Computed values

Q: What does r2SCAN give for Sc4Rh2Zn in R-3m?
A: The width of hyperbolic range is 0.00 eV and the mean interband ε2 from 800 to 2500 nm is 29.

Q: What does r2SCAN give for La₆Cu₅Ga in Cmmm?
A: The width of hyperbolic range is 0.00 eV and the mean interband ε2 from 800 to 2500 nm is 33.

Q: What does r2SCAN give for CaZn₂Ga₆ in P4/mmm?
A: The width of hyperbolic range is 0.00 eV and the mean interband ε2 from 800 to 2500 nm is 70.

Q: What does r2SCAN give for YHf₄S₈ in R-3m?
A: The width of hyperbolic range is 0.64 eV and the mean interband ε2 from 800 to 2500 nm is 3.8.

Task: estimate the r2SCAN result for NiRh₆Pt in P4/mmm.
Answer: width of hyperbolic range 0.00 eV and mean interband ε2 from 800 to 2500 nm 79

Task: estimate the r2SCAN result for Ag₂ZnAl in P2/m.
Answer: width of hyperbolic range 0.00 eV and mean interband ε2 from 800 to 2500 nm 32

Q: What does r2SCAN give for YPd₄Zn₈ in I4/mmm?
A: The width of hyperbolic range is 0.00 eV and the mean interband ε2 from 800 to 2500 nm is 38.

Task: estimate the r2SCAN result for Sc2NiCu in P4/mmm.
Answer: width of hyperbolic range 0.00 eV and mean interband ε2 from 800 to 2500 nm 12